Computed values

Crystal, Space group, Case, Theory, Result
B7Bi3As2Sb2, "R3m, no. 160", -, r2SCAN, ΔE_f 0.49 eV/atom
pyrochlore-type scandium disilicate, -, +4.5% shear deformation between [001] and [110], r2SCAN, elastic strain energy 8.474 meV/atom; shearing stress 6.543 GPa